First-principles data

Q: What does DFT-HSE06 give for Fe_i (intralayer) in free-standing monolayer 2H-MoS$_{2}$ (remark: the same atoms are lower as another defect; such values missed their lab check)?
A: The transition level above valence band (+2/+1) is -0.33 eV, the transition level below conduction band (+2/+1) is 2.55 eV, the transition level relative to the vacuum level (+2/+1) is -6.70 eV, the transition level above valence band (+1/0) is 1.22 eV, the transition level below conduction band (+1/0) is 1.00 eV and the transition level relative to the vacuum level (+1/0) is -5.16 eV.